Computed values

DFT (r2SCAN) gives CdMg14O16Zn (Pmmm, No. 47) (absolute temperature 300 K) a phonon frequency below which 50% of the heat is carried of 66 cm-1 and a phonon frequency below which 90% of the heat is carried of 271 cm-1. r²SCAN+rVV10 predicts that BaIn2P2 (P21/m) (at 300 K) has a phonon frequency below which 50% of the heat is carried of 43 cm-1 and a phonon frequency below which 90% of the heat is carried of 100 cm-1. r²SCAN+U predicts that CoCuMgO4 (Imma, No. 74) (absolute temperature 600 K) has a phonon frequency below which 50% of the heat is carried of 89 cm-1 and a phonon frequency below which 90% of the heat is carried of 228 cm-1. r²SCAN+rVV10 predicts that Ba2MgS3 (Pnma, No. 62) (absolute temperature 600 K) has a phonon frequency below which 50% of the heat is carried of 40 cm-1 and a phonon frequency below which 90% of the heat is carried of 141 cm-1. r²SCAN+rVV10 gives PtSe4Sn (C2/m, No. 12) (absolute temperature 300 K) a phonon frequency below which 50% of the heat is carried of 53 cm-1 and a phonon frequency below which 90% of the heat is carried of 106 cm-1. r²SCAN+U gives t-lithium iron dioxide (Pna21, No. 33) (absolute temperature 300 K) a phonon frequency below which 50% of the heat is carried of 76 cm-1 and a phonon frequency below which 90% of the heat is carried of 176 cm-1. r²SCAN+U gives AlMnO3 (P-1, No. 2) (absolute temperature 300 K) a phonon frequency below which 50% of the heat is carried of 109 cm-1 and a phonon frequency below which 90% of the heat is carried of 302 cm-1. DFT (r2SCAN) gives thulium oxysulfide (P-3m1, No. 164) (absolute temperature 600 K) a phonon frequency below which 50% of the heat is carried of 71 cm-1 and a phonon frequency below which 90% of the heat is carried of 157 cm-1. DFT (r2SCAN) predicts that K2ZrGe2O7 (C2/c) (at 300 K) has a phonon frequency below which 50% of the heat is carried of 60 cm-1 and a phonon frequency below which 90% of the heat is carried of 262 cm-1. DFT (r2SCAN) gives GeMgSr (P4/nmm, No. 129) (absolute temperature 300 K) a phonon frequency below which 50% of the heat is carried of 74 cm-1 and a phonon frequency below which 90% of the heat is carried of 130 cm-1. r²SCAN+rVV10 predicts that BaP3 (C2/m, No. 12) (absolute temperature 600 K) has a phonon frequency below which 50% of the heat is carried of 41 cm-1 and a phonon frequency below which 90% of the heat is carried of 95 cm-1. DFT (r2SCAN) gives MgZrN2 (Pnma) (at 300 K) a phonon frequency below which 50% of the heat is carried of 77 cm-1 and a phonon frequency below which 90% of the heat is carried of 170 cm-1. r²SCAN+U+rVV10 predicts that MoO5P (P4/n, No. 85) (absolute temperature 300 K) has a phonon frequency below which 50% of the heat is carried of 75 cm-1 and a phonon frequency below which 90% of the heat is carried of 236 cm-1. DFT (r2SCAN) gives CdMg3O4 (Pmmm, No. 47) (absolute temperature 600 K) a phonon frequency below which 50% of the heat is carried of 87 cm-1 and a phonon frequency below which 90% of the heat is carried of 369 cm-1. r²SCAN+U gives trirutile Cr2O6W (absolute temperature 300 K) a phonon frequency below which 50% of the heat is carried of 76 cm-1 and a phonon frequency below which 90% of the heat is carried of 229 cm-1. r²SCAN+rVV10 gives ZrTe5 (Cmcm) (at 600 K) a phonon frequency below which 50% of the heat is carried of 35 cm-1 and a phonon frequency below which 90% of the heat is carried of 96 cm-1. r²SCAN+rVV10 gives PtTe2 (P-3m1) (at 600 K) a phonon frequency below which 50% of the heat is carried of 60 cm-1 and a phonon frequency below which 90% of the heat is carried of 99 cm-1. DFT (r2SCAN) predicts that molybdic oxide (Pna21, No. 33) (absolute temperature 300 K) has a phonon frequency below which 50% of the heat is carried of 101 cm-1 and a phonon frequency below which 90% of the heat is carried of 601 cm-1. r²SCAN+rVV10 predicts that GeSSb (Pnna, No. 52) (absolute temperature 600 K) has a phonon frequency below which 50% of the heat is carried of 23 cm-1 and a phonon frequency below which 90% of the heat is carried of 69 cm-1. DFT (r2SCAN) gives Cr4CuFeS4Se4 (F-43m, No. 216) (absolute temperature 300 K) a phonon frequency below which 50% of the heat is carried of 48 cm-1 and a phonon frequency below which 90% of the heat is carried of 88 cm-1. r²SCAN+U gives CrMoF6 (R-3) (at 600 K) a phonon frequency below which 50% of the heat is carried of 65 cm-1 and a phonon frequency below which 90% of the heat is carried of 200 cm-1. DFT (r2SCAN) gives rhodium sesquisulfide (R-3c, No. 167) (absolute temperature 600 K) a phonon frequency below which 50% of the heat is carried of 84 cm-1 and a phonon frequency below which 90% of the heat is carried of 147 cm-1. r²SCAN+U predicts that GeMoO6Ti (P-31c, No. 163) (absolute temperature 300 K) has a phonon frequency below which 50% of the heat is carried of 90 cm-1 and a phonon frequency below which 90% of the heat is carried of 228 cm-1. r²SCAN+U predicts that double perovskite CoMnNd2O6 (absolute temperature 300 K) has a phonon frequency below which 50% of the heat is carried of 55 cm-1 and a phonon frequency below which 90% of the heat is carried of 188 cm-1.